DFT results

Ti4ON4 in I4/m, (001) surface; PBEsol; surface energy γ 1.3 J m⁻²
In3MoS2 in P-6m2; r²SCAN+rVV10; average volume per atom 22 Å³ per atom